Calculated properties

r2SCAN gives Sr₃Rh₄Ga₄ in #217 a reflectance at a wavelength of 450 nm of 44 %, a reflectance at a wavelength of 550 nm of 47 %, a reflectance at a wavelength of 633 nm of 61 % and a reflectance at a wavelength of 650 nm of 60 %. r2SCAN gives SrCuGaGe₂ in #119 a reflectance at a wavelength of 450 nm of 56 %, a reflectance at a wavelength of 550 nm of 56 %, a reflectance at a wavelength of 633 nm of 52 % and a reflectance at a wavelength of 650 nm of 51 %. r2SCAN predicts that Ce2RhIr in P21/m has a reflectance at a wavelength of 450 nm of 57 %, a reflectance at a wavelength of 550 nm of 57 %, a reflectance at a wavelength of 633 nm of 56 % and a reflectance at a wavelength of 650 nm of 55 %. r2SCAN gives CoPTe in Pmn21 a reflectance at a wavelength of 450 nm of 52 %, a reflectance at a wavelength of 550 nm of 52 %, a reflectance at a wavelength of 633 nm of 52 % and a reflectance at a wavelength of 650 nm of 52 %. r2SCAN predicts that Mg₆Ir₇Al₁₆ in #225 has a reflectance at a wavelength of 450 nm of 41 %, a reflectance at a wavelength of 550 nm of 51 %, a reflectance at a wavelength of 633 nm of 51 % and a reflectance at a wavelength of 650 nm of 54 %. r2SCAN gives In₆Sn in #148 a reflectance at a wavelength of 450 nm of 87 %, a reflectance at a wavelength of 550 nm of 86 %, a reflectance at a wavelength of 633 nm of 85 % and a reflectance at a wavelength of 650 nm of 85 %. r2SCAN gives TaAu₄ in #139 a reflectance at a wavelength of 450 nm of 41 %, a reflectance at a wavelength of 550 nm of 59 %, a reflectance at a wavelength of 633 nm of 68 % and a reflectance at a wavelength of 650 nm of 70 %. r2SCAN gives AgAl₅ in #123 a reflectance at a wavelength of 450 nm of 88 %, a reflectance at a wavelength of 550 nm of 84 %, a reflectance at a wavelength of 633 nm of 82 % and a reflectance at a wavelength of 650 nm of 81 %. r2SCAN predicts that TiTaMo in #63 has a reflectance at a wavelength of 450 nm of 51 %, a reflectance at a wavelength of 550 nm of 55 %, a reflectance at a wavelength of 633 nm of 62 % and a reflectance at a wavelength of 650 nm of 63 %. r2SCAN gives Ba2ScO4 in I4/mmm a reflectance at a wavelength of 450 nm of 6 %, a reflectance at a wavelength of 550 nm of 4 %, a reflectance at a wavelength of 633 nm of 24 % and a reflectance at a wavelength of 650 nm of 24 %. r2SCAN predicts that CaLaPd₄Sn₂ in #187 has a reflectance at a wavelength of 450 nm of 37 %, a reflectance at a wavelength of 550 nm of 38 %, a reflectance at a wavelength of 633 nm of 55 % and a reflectance at a wavelength of 650 nm of 58 %. r2SCAN gives Pd₄Au₅Ga in #12 a reflectance at a wavelength of 450 nm of 52 %, a reflectance at a wavelength of 550 nm of 59 %, a reflectance at a wavelength of 633 nm of 63 % and a reflectance at a wavelength of 650 nm of 63 %. r2SCAN predicts that La₃Ag₂In in #123 has a reflectance at a wavelength of 450 nm of 50 %, a reflectance at a wavelength of 550 nm of 55 %, a reflectance at a wavelength of 633 nm of 55 % and a reflectance at a wavelength of 650 nm of 56 %. r2SCAN gives SrCaAuGa in Amm2 a reflectance at a wavelength of 450 nm of 41 %, a reflectance at a wavelength of 550 nm of 59 %, a reflectance at a wavelength of 633 nm of 65 % and a reflectance at a wavelength of 650 nm of 65 %. r²SCAN+rVV10 gives Na₂PdCl₅ in #63 a reflectance at a wavelength of 450 nm of 17 %, a reflectance at a wavelength of 550 nm of 28 %, a reflectance at a wavelength of 633 nm of 34 % and a reflectance at a wavelength of 650 nm of 35 %. r²SCAN+rVV10 gives Ba₂PtBiN in #123 a reflectance at a wavelength of 450 nm of 37 %, a reflectance at a wavelength of 550 nm of 47 %, a reflectance at a wavelength of 633 nm of 46 % and a reflectance at a wavelength of 650 nm of 46 %. r2SCAN gives Sr₂Au₄GaSn₃ in #115 a reflectance at a wavelength of 450 nm of 49 %, a reflectance at a wavelength of 550 nm of 57 %, a reflectance at a wavelength of 633 nm of 60 % and a reflectance at a wavelength of 650 nm of 61 %. r2SCAN gives TbIr₃B₂ in #191 a reflectance at a wavelength of 450 nm of 46 %, a reflectance at a wavelength of 550 nm of 57 %, a reflectance at a wavelength of 633 nm of 54 % and a reflectance at a wavelength of 650 nm of 53 %. r2SCAN predicts that Pd₅Pt₆Cu in #71 has a reflectance at a wavelength of 450 nm of 69 %, a reflectance at a wavelength of 550 nm of 74 %, a reflectance at a wavelength of 633 nm of 77 % and a reflectance at a wavelength of 650 nm of 77 %. r2SCAN gives Ca₂PdAuN in #123 a reflectance at a wavelength of 450 nm of 40 %, a reflectance at a wavelength of 550 nm of 51 %, a reflectance at a wavelength of 633 nm of 57 % and a reflectance at a wavelength of 650 nm of 57 %. r2SCAN predicts that Sc₂FeAgC in #123 has a reflectance at a wavelength of 450 nm of 41 %, a reflectance at a wavelength of 550 nm of 44 %, a reflectance at a wavelength of 633 nm of 44 % and a reflectance at a wavelength of 650 nm of 44 %. r2SCAN gives MgPdIn in #107 a reflectance at a wavelength of 450 nm of 57 %, a reflectance at a wavelength of 550 nm of 55 %, a reflectance at a wavelength of 633 nm of 60 % and a reflectance at a wavelength of 650 nm of 61 %. r2SCAN predicts that Y₆Au₂Zn in #71 has a reflectance at a wavelength of 450 nm of 51 %, a reflectance at a wavelength of 550 nm of 55 %, a reflectance at a wavelength of 633 nm of 59 % and a reflectance at a wavelength of 650 nm of 59 %. r2SCAN predicts that Ag₂Au₂Ga in #63 has a reflectance at a wavelength of 450 nm of 65 %, a reflectance at a wavelength of 550 nm of 75 %, a reflectance at a wavelength of 633 nm of 79 % and a reflectance at a wavelength of 650 nm of 80 %.